| Formula | Case | Functional | Remark | Result |
|---|---|---|---|---|
| organosilica glass (SiCOH) with equimolar CH3 and Si (model composition Si22C22O33H66) | reaction Si-CH3 + HF → Si-F + CH4 of one molecule with one Si-CH3 bond, at one 1.84 Å bond picked as typical, with the attacked Si bonded to 3 O and 1 C, and the leaving C to 3 H and 1 Si at angles of 110°, 111° and 112° to the bond, with the molecule beside it, before it reacts | r2SCAN+rVV10 | the glass is a bond-switching model | Si(attacked)–C(leaving) distance 1.84 Å; Si···F separation of the attacked centre and the guest molecule's F 4.05 Å; F–H distance (F from the molecule, H the transferred atom) 0.96 Å; distance of the transferred hydrogen atom from the leaving carbon atom 4.55 Å |
| non-crystalline SiCN hydrogenated to 39 at.% H (cell formula Si36N22C28H54) | reaction Si-C + H2 → Si-H + H-C of one molecule with one Si-C bond, at one 1.92 Å bond picked for a low transition state, with the attacked Si bonded to 2 N and 2 C, and the leaving C to 1 H and 3 Si at angles of 93°, 102° and 146° to the bond, in the product | r2SCAN+rVV10 | the glass is a bond-switching model | Si(attacked)–C(leaving) distance 3.03 Å; d(Si–H) between the attacked atom and the attacking atom from the molecule 1.47 Å; internuclear distance r between the attacking and transferred H atoms of the molecule 1.72 Å; distance of the transferred hydrogen atom from the leaving carbon atom 1.09 Å |
| non-crystalline SiOCN with 11 atom % H (represented by Si40O40N18C10H14) | reaction Si-C + HF → Si-F + H-C of one molecule with one Si-C bond, at one 1.98 Å bond picked for a low product, with the attacked Si bonded to 3 O and 1 C, and the leaving C to 2 H and 2 Si at angles of 101°, 102° and 140° to the bond, in the product | r2SCAN+rVV10 | the glass is a bond-switching model | Si(attacked)–C(leaving) distance 4.32 Å; Si···F separation of the attacked centre and the guest molecule's F 1.58 Å; F–H distance (F from the molecule, H the transferred atom) 2.10 Å; distance of the transferred hydrogen atom from the leaving carbon atom 1.09 Å |
| amorphous SiBCN with 8% H (modelled as Si28B24N54C8H10) | reaction Si-C + H2 → Si-H + H-C of one molecule with one Si-C bond, at one 1.77 Å bond picked for a low transition state and for a low product, with the attacked Si bonded to 2 N and 1 C, and the leaving C to 1 B and 2 Si at angles of 110° and 117° to the bond, in the product | r2SCAN+rVV10 | the glass is a bond-switching model; other bonds change too; the attacked bond doesn't fully break | Si(attacked)–C(leaving) distance 1.90 Å; d(Si–H) between the attacked atom and the attacking atom from the molecule 1.48 Å; internuclear distance r between the attacking and transferred H atoms of the molecule 2.69 Å; distance of the transferred hydrogen atom from the leaving carbon atom 1.11 Å |
| organosilicate glass (SiCOH) with two methyl groups to three Si (modelled as Si27C18O45H54) | reaction Si-CH3 + HBr → Si-Br + CH4 of one molecule with one Si-CH3 bond, at one 1.85 Å bond picked as typical, with the attacked Si bonded to 3 O and 1 C, and the leaving C to 3 H and 1 Si at angles of 108°, 112° and 113° to the bond, with the molecule beside it, before it reacts | r2SCAN+rVV10 | the glass is a bond-switching model | Si(attacked)–C(leaving) distance 1.85 Å; Si···Br separation of the attacked centre and the guest molecule's Br 3.90 Å; Br–H distance (Br from the molecule, H the transferred atom) 1.44 Å; distance of the transferred hydrogen atom from the leaving carbon atom 4.14 Å |
| a-SiC:H with 42 at.% H (modeled as Si40C44H60) | reaction Si-C + H2 → Si-H + H-C of one molecule with one Si-C bond, at one 1.89 Å bond picked as typical, with the attacked Si bonded to 4 C, and the leaving C to 2 H and 2 Si at angles of 105°, 107° and 115° to the bond, with the molecule beside it, before it reacts | r2SCAN+rVV10 | the glass is a bond-switching model | Si(attacked)–C(leaving) distance 1.88 Å; d(Si–H) between the attacked atom and the attacking atom from the molecule 4.30 Å; internuclear distance r between the attacking and transferred H atoms of the molecule 0.75 Å; distance of the transferred hydrogen atom from the leaving carbon atom 3.29 Å |
| non-crystalline SiCN hydrogenated to 21 at.% H (cell formula Si46N32C26H28) | reaction Si-C + NH3 → Si-NH2 + H-C of one molecule with one Si-C bond, at one 1.88 Å bond picked as typical, with the attacked Si bonded to 2 N and 2 C, and the leaving C to 1 H and 3 Si at angles of 109°, 114° and 116° to the bond, with the molecule beside it, before it reacts | r2SCAN+rVV10 | the glass is a bond-switching model | Si(attacked)–C(leaving) distance 1.88 Å; Si···N separation of the attacked centre and the guest molecule's N 4.29 Å; N–H distance (N from the molecule, H the transferred atom) 1.02 Å; distance of the transferred hydrogen atom from the leaving carbon atom 5.11 Å |
| amorphous silicon oxycarbide with 9% C and no H (modelled as Si42C10O64) | reaction Si-C + H2 → Si-H + H-C of one molecule with one Si-C bond, at one 1.89 Å bond picked as typical, with the attacked Si bonded to 2 O and 2 C, and the leaving C to 4 Si at angles of 84°, 103° and 112° to the bond, with the molecule beside it, before it reacts | r2SCAN+rVV10 | the glass is a bond-switching model | Si(attacked)–C(leaving) distance 1.88 Å; d(Si–H) between the attacked atom and the attacking atom from the molecule 3.19 Å; internuclear distance r between the attacking and transferred H atoms of the molecule 0.74 Å; distance of the transferred hydrogen atom from the leaving carbon atom 4.57 Å |
| organosilicate glass (SiCOH) with one methyl group to three Si (modelled as Si30C10O55H30) | reaction Si-CH3 + H2O → Si-OH + CH4 of one molecule with one Si-CH3 bond, at one 1.83 Å bond picked as typical, with the attacked Si bonded to O at 1.61, O at 1.62, O at 1.64 and C at 1.83 Å, and the leaving C to 3 H and 1 Si at angles of 110°, 111° and 112° to the bond, with the molecule beside it, before it reacts | r2SCAN+rVV10 | the glass is a bond-switching model | Si(attacked)–C(leaving) distance 1.83 Å; Si···O separation of the attacked centre and the guest molecule's O 3.59 Å; O–H distance (O from the molecule, H the transferred atom) 0.97 Å; distance of the transferred hydrogen atom from the leaving carbon atom 3.04 Å |
| CH2-bridged OSG (SiCOH) with CH2 at 25% of the bridging sites (modeled as Si32C16O48H32) | reaction Si-C + HCl → Si-Cl + H-C of one molecule with one Si-C bond, at one 1.85 Å bond picked as typical, with the attacked Si bonded to 2 O and 2 C, and the leaving C to 2 H and 2 Si at angles of 110°, 110° and 111° to the bond, in the product | r2SCAN+rVV10 | the glass is a bond-switching model | Si(attacked)–C(leaving) distance 3.67 Å; Si···Cl separation of the attacked centre and the guest molecule's Cl 2.04 Å; Cl–H distance (Cl from the molecule, H the transferred atom) 2.43 Å; distance of the transferred hydrogen atom from the leaving carbon atom 1.08 Å |